Within r2SCAN meta-GGA, C at an interstitial site near the interface between (0001)-oriented 4H-SiC and its Al2O3 overlayer (d = 0.5 Å into a-Al2O3, interface 2 (4H-SiC C face, (000-1)), 1C+3Si bonded at charge +2, 2Al+1C+1Si bonded at charge -4) (remark: one site in one model; includes a wider rearrangement of the stack; its depth differs with its charge; the same calculation in HSE06 missed its lab check) is found to have an effective correlation energy U_eff at charge state +1 of -0.45 eV.
substitutional In on an Hf site near the amorphous HfO2/amorphous InGa3Zn2O8 interface (distance to interface 2 = 1.4 Å, in a-HfO2, O coordination number 6) was studied in TASK (remark: one site in one model; involves a charge at which the stack's own anions bond to each other; not converged with the cell's size; the same calculation in HSE06 missed its lab check), where its effective correlation energy U_eff at charge state 0 equals -0.06 eV.
V_Mo near the a-SiO2/1L-MoS2 interface (distance 3.1 Å from interface 2 into the MoS2 monolayer, site bonded to 6 S atoms) was studied in HISS (remark: one site in one model; includes a wider rearrangement of the stack; the carrier is trapped on other atoms nearby; not converged with the cell's size; the same calculation in HSE06 missed its lab check), where its effective correlation energy U_eff at charge state 0 equals 0.64 eV and its effective correlation energy U_eff at charge state -1 equals 0.72 eV.
Within r2SCAN+rVV10, interstitial H near the interface of amorphous HfO2 on monolayer WS2 (4.3 Å into the amorphous HfO2 from interface 1, bonded to 1 Hf + 1 O at charge +1, bonded to 2 Hf at charge -1) (remark: one site in one model; its depth differs with its charge; the same calculation in HSE06 missed its lab check) is found to have an effective correlation energy U_eff at charge state 0 of -3.59 eV.
interstitial O near the interface of Al2O3 on Al0.25Ga0.75N(0001) (5.9 Å into the Al0.25Ga0.75N from interface 1, the Ga face, (0001), of Al0.25Ga0.75N against Al2O3, bonded to 1 Al + 3 Ga at charge +2, bonded to 1 Al + 2 Ga at charge -2) was studied in HSE06 hybrid DFT (remark: one site in one model; includes a wider rearrangement of the stack; the defect moves or rebonds away from this site; this method missed its lab check), where its effective correlation energy U_eff at charge state +1 equals -0.01 eV and its effective correlation energy U_eff at charge state 0 equals 1.95 eV.